Calculated properties

Mn6ZnGeN2 (P4/mmm); r²SCAN; magnetic moment 0.0 μB per atom